{"formula": "Si0.5Ge0.5(100) with the buckled-dimer p(2×2) reconstruction, originally bare, with an adsorbed Cl density of 4.9 atoms nm⁻²", "case": "reaction Cl(g) → Cl(surface), 1.23 nm² cell", "xc": "RPBE//r2SCAN+rVV10", "remark": "r2SCAN+rVV10 missed its lab check on metals; one random arrangement of the alloy", "mean reaction energy between zero coverage and this coverage [eV]": -3.35}
{"formula": "initially bare TiN(100), after adding 8.4 Cl per nm²", "case": "one impact of a neutral 25 eV Ar atom, incident along the normal, on a line that passes 1.36 Å from Cl 2.2 Å above the top and 1.01 Å from N 0.3 Å below the top, slab at 0 K, depths below the host's highest atom, negative above it", "xc": "r2SCAN molecular dynamics", "remark": "one trajectory, not a mean", "projectile depth after 192.8 fs [Å]": -4.70}
{"formula": "OH⁻-mediated aqueous cleavage of the Si-O bond, deposited-SiO2 cluster model Si(OH)3-OC(O)CH3", "case": "3 further explicit waters, etchant at 1 mol/L, associative path", "xc": "r2SCAN-D4/SMD//B3LYP-D4", "remark": "this method missed its lab check; the change with temperature is unreliable", "log₁₀(k_TST/s⁻¹) per bond (80 °C, [etchant] = 1 M)": 5.3}
{"formula": "unmodified cobalt (0001)", "case": "ordered monolayer of the carboxylic acid C19H38O2 (R-COOH → RCOO* + ½ H2, R = octadecyl), 5.44 molecules per nm², 2 per cell", "xc": "optB88-vdW on rev-vdW-DF2 geometries", "remark": "not checked against measurements; noisy by about 0.05 eV", "WF of the uncoated surface [eV]": 5.24}
{"formula": "dissociation of adsorbed Al(CH3CH(CH2)CH3)(cyclopentadienyl) into adsorbed Al(cyclopentadienyl) and adsorbed CH3CH(CH2)CH3 on the Al-terminated (10-11) surface of Ni2Al3", "xc": "r2SCAN+rVV10//rev-vdW-DF2", "remark": "this method puts whole depositions too far uphill", "energy of reaction with all species adsorbed separately [eV]": -0.33}
{"formula": "zinc blende ZnSe", "case": "Al–In complex (Al(Zn)–In(Zn)), charge 0, Cs symmetry, local vibrational mode: the highest of 3, mainly a stretch of Se-Al", "xc": "PBEsol at r2SCAN's lattice", "harmonic frequency calculated in the 64-atom host supercell with one k-point [cm⁻¹]": 345}
{"formula": "(111) face of germanium capped with hydrogen atoms", "case": "reaction Ga(CH3)3(g) + H* → Ga(CH3)2* + CH4(g) (exchange with a surface group; the two bonds swap partners) at a surface Ge atom, 1.25 nm² cell", "xc": "r2SCAN+rVV10", "remark": "not checked against measurements", "pre-reaction adsorption energy, negative when bound [eV]": -0.41, "E(separated products) − E(separated reactants) [eV]": -1.11, "product-complex energy relative to the separated reactants (products adsorbed, not yet desorbed) [eV]": -1.28, "desorption energy of the gas-phase product [eV]": 0.17}
{"formula": "HZO (HfZrO4)", "sg": "No. 7", "case": "N–Sc complex (N(O)–Sc(Hf)), polar orthorhombic phase, Hf and Zr in alternate (001) planes, charge +1, spin 1/2, on the O site with 2 Hf and 1 Zr at a mean 2.11 Å, about C1 symmetry, nucleus: Sc with 6 O at 2.00 to 2.27 Å and 1 N at 2.08 Å, part of the defect, 2.08 Å from the atom with the most spin", "xc": "PBEsol on HSE06 geometries", "∫(ρ↑ − ρ↓) dV over the atom's Voronoi cell [electrons]": 0.004}